First-principles data

Formula, Space group, System, Method, vF (Fermi-surface average) [×10⁵ m/s]
ZnCu2Zr3, "Fd-3m, #227", r2SCAN structure, DFT-HSE06, 2.50
ReTi2B2, "P4/mbm, #127", r2SCAN structure, DFT-HSE06, 6.82